Computed values

According to optB86b-vdW, Rh2PdZn3 (P4/mmm) has a volume of 13.6 Å³ per atom.
At the r²SCAN level, Fe2Si (P-3m1) (remark: doubtful) shows a volume of 10.6 Å³ per atom.
According to MS-B86bl, Ti2NbAl5 (Pmm2) has a density of states within about 0.2 eV of the Fermi level of 0.461 states/eV per atom.
According to GGA-PBEsol, RbBaF3 (R3c) (remark: doubtful) has a hole mass (harmonic mean over directions) of 2.658 m_e.
At the r2SCAN-L level, Ca2FeO2F2 (I4/mmm) shows a computed band gap of 0.00 eV.
According to HSE12s, L12 TiIr3 (Pm-3m) has a lowest optical phonon at the zone centre (negative if imaginary) of 136.0 cm⁻¹.
At the DSH level, ordered Mg0.75Zn0.25O (Imm2) (at 8 gigapascals) shows a computed smallest direct gap of 6.483 eV.
According to SCAN, RhSi2 (Fm-3m) has a density of states within about 0.2 eV of the Fermi level of 0.307 states/eV per atom and a mean Fermi velocity of 9.024 10⁵ m/s.
At the HSE level, TlSnBr3 (R3c) shows a formation energy of -0.92 eV per atom.
According to SCAN0, MgB2C2 (Pnnm) (+3.6% shear strain between [010] and [001]) (remark: doubtful: the step to a band edge, which was taken from another method's bands, may not hold here) has a computed band gap of 3.12 eV.
At the HSE level, Ca2HgO2Cl2 (C2/m) shows a computed smallest direct gap of 5.113 eV.
According to GGA-PBEsol, ordered AlP0.2Sb0.8 (R3m) has an elastic constant C33 of 113.5 GPa, an elastic constant C44 of 27.04 GPa, a Poisson's ratio (Hill average) of 0.274, a Vickers hardness (empirical estimate) of 4.631 GPa, a longitudinal speed of sound in a polycrystal of 4.983 km/s and a transverse speed of sound in a polycrystal of 2.779 km/s.
At the r²SCAN level, Ag2HgGeTe4 (I-42m) shows a formation energy of -0.12 eV per atom.
At the HSE level, MoWO4 (P4/mmm) shows a computed band gap of 1.69 eV.
According to PET-OMat-S (machine-learned potential), Ga3AlN3P (R3m) has a bulk modulus of 132 GPa.
According to PET-OMAD-S (machine-learned potential), AgGaGeS4 (I-4) has a volume of 21.9 Å³ per atom.